crystal & space group & system & functional & remark & result \\
\hline
NiI(ads) on Ni(111) & - & - & rev-vdW-DF2 & - & net Bader charge of the adsorbate -0.04 e; ΔΦ (after minus before adsorption) at one adsorbate per 0.85 nm² -0.54 eV; wavenumber of the stiffest harmonic adsorbate mode 205 cm⁻¹ \\
Ge1 Y1 Zn1 & #194 & r2SCAN-optimized geometry & LAK + Boltzmann transport with a constant relaxation time & the same calculation in r2SCAN missed its lab check on Hall coefficients for a constant mean free path; the mean Hall coefficient's sign depends on the scattering that is assumed & ordinary low-field Hall coefficient R_H for B ∥ a at 295 K (negative for electrons) 1.78 ×10⁻¹⁰ m³/C; R_H (ordinary, B → 0, B ∥ c, T = 295 K, negative if electron-like) 5.32 ×10⁻¹⁰ m³/C; directional mean of the ordinary Hall coefficient for ω_cτ ≪ 1 at 295 K (R_H < 0 for electrons) 2.96 ×10⁻¹⁰ m³/C \\